Simulation summary

formula & case & method & remark & enthalpy at 298 K with respect to the infinitely separated reactants [kJ mol⁻¹] \\
\hline
reactant complex of the gas-phase protolysis MoO2(acac)2 + (CH3)3CNH2 → MoO2((CH3)3CNH)(acac) + Hacac & singlet; Hacac: acetylacetone (enol), acac: acetylacetonate & PW6B95-D3(BJ)//ωB97X-D3(BJ) & not checked against measurements & -29.8 \\
reactant complex of the gas-phase oxidative addition IrCp + CH3CH2I → Ir(C2H5)CpI & triplet state & PW6B95-D3(BJ)//ωB97X-D3(BJ) & not checked against measurements; strong spin-orbit coupling is left out & -147.2 \\
post-reaction complex of the ligand exchange SiCl$_2$(CH$_2$CH$_3$)$_2$ + Zn(C$_2$H$_5$)$_2$ → SiCl(CH$_2$CH$_3$)$_3$ + Zn(C$_2$H$_5$)Cl in the gas phase & singlet state & PBE0-D3(BJ)//ωB97X-D3(BJ) & not checked against measurements & -99.0 \\
intermediate of the gas-phase protolysis Ru(Me-amd)2(CO)2 + HCl → Ru(Me-amd)Cl(CO)2 + HMe-amd & singlet, whose only reacting bonds are the old Ru-N and the new H-N; HMe-amd: N,N'-dimethylacetamidine, Me-amd: N,N'-dimethylacetamidinate & r2SCAN-D4//ωB97X-D3(BJ) & not checked against measurements & -41.2 \\
the product complex of the gas-phase ligand exchange WOF4 + AlI3 → WOF3I + AlFI2 & singlet & PBE0-D3(BJ)//ωB97X-D3(BJ) (ωB97X-V for some structures) & not checked against measurements & -107.6 \\
the product complex of the gas-phase ligand exchange Al(C2H5)2Cl + Zn(C2H5)2 → Al(C2H5)3 + Zn(C2H5)Cl & singlet & ωB97M-V//ωB97X-D3(BJ) & not checked against measurements & -64.2 \\
intermediate of the gas-phase ligand exchange Sc(Me-amd)Cp2 + BH3 → ScHCp2 + BH2N(C(CH3)(NCH3))(CH3) & singlet, with both the old and the new bonds; Me-amd: N,N'-dimethylacetamidinate & r2SCAN-D4//ωB97X-D3(BJ) & not checked against measurements & -163.4 \\
prereactive complex in the gas-phase abstraction reaction of H atoms with IrH(PF$_3$)$_4$ forming Ir(PF$_3$)$_4$ and H$_2$ & spin multiplicity 2 & PW6B95-D3(BJ)//ωB97X-D3(BJ) & not checked against measurements; strong spin-orbit coupling is left out & -0.3 \\